Simulation summary

Within PBE0-D3(BJ)/SMD//B3LYP-D4, aqueous Si-O scission with HF2⁻ as the etching species (Si(OH)3-OSiH3 cluster for SiO2) (plus 4 explicit H2O, etchant conc. 1 M, proceeding associatively) (remark: this method missed its lab check) is found to have a Δ‡G at 25 °C (greatest increase from the reactants or any preceding local minimum) of 52.3 kJ/mol and a log10 of the per-bond transition state theory rate in s⁻¹ at 25 °C in 1 M etchant of 3.6.